DFT results

With DFT (r2SCAN), we obtain for MgVGe (P4/nmm) a lattice parameter a of 3.828 Å, a unit cell dimension c of 6.803 Å, a density of 4.928 g/cm^3 and a mean nearest-neighbour distance of 2.637 Å.

Calculations on Bi2S2Se (Pnnm) with DFT-PBEsol yield a lattice parameter a of 5.536 Å, a b-axis lattice constant of 13.05 Å, a unit cell dimension c of 4.069 Å, a density of 6.341 g/cm^3 and a mean nearest-neighbour distance of 2.812 Å.

Calculations on Ti3Ru (Immm) with DFT (r2SCAN) yield a lattice parameter a of 3.100 Å, a b-axis lattice constant of 4.484 Å, a unit cell dimension c of 9.023 Å, a density of 6.480 g/cm^3, a mean nearest-neighbour distance of 2.612 Å and a shortest distance between ruthenium and a neighbouring atom of 2.575 Å.

Calculations on Ga2PSb (R3m) with DFT (r2SCAN) yield a lattice parameter a of 4.097 Å, a unit cell dimension c of 20.15 Å, a density of 4.968 g/cm^3 and a mean nearest-neighbour distance of 2.438 Å.